corundum (Al2O3), iridium interstitial defect (Ir_i), charge +3, atom: Al with 6 O at 1.85 to 1.94 Å, 1 Ir at 2.26 Å and 1 Al at 2.29 Å, part of the defect | r²SCAN (remark: metastable, as the same atoms form a lower defect) | ground-state Bader charge of Al 2.48 e | change in Al Bader charge relative to the perfect crystal -0.03 e
the reaction N2O* → NO* + N* on Ru(0001) precovered with 4.9 C2H5 per nm², 1.02 nm² cell | r2SCAN+rVV10//rev-vdW-DF2 (remark: the same calculation in rev-vdW-DF2 missed its lab check on clean surfaces' barriers; the layer has a lower arrangement that the search missed; the layer rearranges into a higher form than its reference, and a lower one may exist; the search may have missed a lower arrangement of the layer; any barrier to entering the layer is left out) | E_TS − E(gas-phase reactant) -1.33 eV
reaction SiH2I2* → SiHI2* + H* on Ni-terminated δ-Ni2Si(100) (axes b < a < c) precovered with 5.7 CO per nm², surface cell area 1.05 nm² | r2SCAN+rVV10//rev-vdW-DF2 (remark: the same calculation in rev-vdW-DF2 missed its lab check on clean surfaces' barriers; the layer rearranges into a higher form than its reference, and a lower one may exist; no saddle was found on the path) | proposed-path E_max relative to infinitely separated product adsorbates 0.38 eV | apparent activation energy along the proposed path, relative to the reactant in the gas phase -1.92 eV | change in peak energy of the proposed reaction pathway from the clean surface, both referenced to the gas phase 0.84 eV
MgSiO3 glass, one Kr atom, at one cell's bottleneck, in a ring of 3 Mg, 2 Si and 5 O atoms, centred 1.49 Å from the nearest atom of the undisturbed glass, closest contact Kr to O 2.55 Å | transition-state theory on r2SCAN+rVV10 (remark: not checked against measurements; a learned potential made the glass; bonds of the glass change; one of the path's saddles is unconfirmed, so the barrier may be too low; a lower path may be missing; uncertain by an order of magnitude or more; a real film may be far more permeable) | common logarithm of that cell's permeation coefficient in mol/(m s Pa) for a dilute gas at 25 °C -89.5 | common logarithm of that cell's permeation coefficient in mol/(m s Pa) for a dilute gas at 200 °C -61.8 | common logarithm of that cell's permeation coefficient in mol/(m s Pa) for a dilute gas at 400 °C -47.8 | common logarithm of that cell's permeation coefficient in mol/(m s Pa) for a dilute gas at 900 °C -33.6
amorphous In-Ga-Zn oxide (In:Ga:Zn = 1:1:2), O atom (bonded to 3 In and 1 Zn; 3.66 Å from the defect) at an O vacancy holding two H (charge +2; as one H on metal and a hydroxyl; the missing O was bonded to 1 Ga and 2 Zn; nearest metals Ga at 1.9 Å, Zn at 2.0 Å, Zn at 2.5 Å, Ga at 3.3 Å and Zn at 3.4 Å) | r²SCAN (remark: such values missed their lab check; a learned potential made the glass) | C_Q (e²qQ/h) of ¹⁷O -2.12 MHz | asymmetry parameter η of the electric field gradient tensor 0.56
pristine anatase TiO2(101), reaction Ti* + ZrCl4(g) → [1 Zr in Ti's place]* + TiCl4(g) at a top Ti atom (originally bonded to 5 O), 1.55 nm² surface cell | ωB97M-V//r2SCAN+rVV10 (remark: not checked against measurements) | reaction energy of the conversion 0.17 eV
scandium and tungsten co-doped HfO2, monoclinic P21/c polymorph, 12.5% and 6.25% of cation sites respectively, σ = 0, single SQS configuration, Hf26Sc4W2O64 | r2SCAN+rVV10 (remark: not checked against measurements) | ε_∞ (mean) 4.75
S transport along the Σ9 (114)[1-10] symmetric tilt GB in bcc Mo | RPBE (remark: the same calculation in r2SCAN missed its lab check) | energy barrier for migration along [1-10] of the pair formed by S on a Mo site and a Mo vacancy 0.96 eV | energy barrier for migration along [22-1] of the pair formed by S on a Mo site and a Mo vacancy 1.72 eV | migration activation energy E_m of interstitial(cy) S parallel to [1-10] 1.21 eV
TiN in Fm-3m, No. 225, free-standing 1.06 nm thick (100) film, slab of 5 atomic layers, ordered O adlayer (5.6 atoms/nm²) on the top surface, 300 K, transport along [001] | RPBE on rescaled r2SCAN geometries (remark: not checked against measurements; partly reconstructed from the ideal cut) | ballistic conductance per unit width G/W 11.6 G₀/nm | ballistic conductance normalised to cross-sectional area 0.839 ×10¹⁵ S/m² | Sharvin conductance per unit area relative to the bulk value 0.764 | conductivity relative to bulk at the same constant relaxation time 0.643 | ballistic conductance normalized to the clean-film value in the same crystallographic direction 0.723
reaction Al(C2H5)2* + ZrCpCl3* → Al(C2H5)2Cl* + ZrCpCl2* on Al-terminated D023-ZrAl3(110) | harmonic transition-state theory on rev-vdW-DF2 (remark: this method missed its lab check on barriers; a reactant or product has no intact minimum; further bonds break past the saddle) | log10 of the reverse rate coefficient in s⁻¹ per surface site at 300 °C, for unit coverages of the reacting species 4.9
Sb monomer on bare InP(110) | r2SCAN+rVV10 | nearest P neighbor distance in the transition-state geometry of the most favorable hop 2.72 angstrom | transition-state height above the clean surface's topmost atom, for the lowest-barrier hop 1.24 angstrom | q_Bader at the saddle point of the easiest hop 0.19 e | magnitude of the adatom's Hirshfeld magnetic moment (spin only) at the easiest hop's transition state 0.35 Bohr magnetons
Cu on a Si site at the Si-terminated CoSi2(111)/N-terminated wurtzite AlN(000-1) coincidence interface, substitutional at the Si site under greatest compression, 1.10 nm² per solute, 9:13 supercell matching, rotation 13.9°, in-plane strain in AlN of 0.7% and 0.7% | r²SCAN (remark: not checked against measurements; an idealized interface, with no sites tried inside the AlN) | impurity segregation energy with respect to a substitutional lattice site in bulk CoSi2 (negative if bound) -0.02 eV
InGaZnO4 in P2/m, W on In's site next to interstitial O, with its cations ordered, on the In site with 6 O neighbours at a mean 2.19 Å, net spin 1 μB at charge +2 and 0 μB at charge +1, in a metastable form at charge +1 | HISS (remark: one charge is never the lowest (negative U)) | offset ΔQ of the potential energy curve minima for charge states +2 and +1 5.05 amu^½ Å | ΔR_max between charge states +2 and +1 0.24 angstrom
Ru2Al3 in I4/mmm, Mn on Ru's site | r²SCAN (remark: not checked against measurements) | Mn impurity formation energy, referenced to bulk Mn and bulk Ru 0.87 eV
reaction Si(CH3)(N(C(CH3)(NCH3))(CH3))* → Me-amd* + SiCH3* on Co(0001), Me-amd: N,N'-dimethylacetamidinate | r2SCAN+rVV10//rev-vdW-DF2 (remark: not checked against measurements) | ΔE_r (each adsorbed species calculated separately) -0.08 eV
hexagonal La2O3 in P-3m1, No. 164, silicon-nitrogen pair (Si_La–N_O), charge -1, spin 1/2, on the O site with 4 La at a mean 2.39 Å, about C1 symmetry, nucleus: Si with 3 O at 1.67 to 1.71 Å, 1 N at 1.70 Å and 1 La at 3.16 Å, part of the defect, 3.92 Å from the atom with the most spin | PBEsol on HSE06 geometries (remark: this charge is never the stable one; the cell is far too small for this state) | net unpaired spin inside the atomic Voronoi polyhedron 0.004 electrons